ThSiC₂ (space group I4̄2d) by r2SCAN → formation energy from the elements -0.13 eV atom⁻¹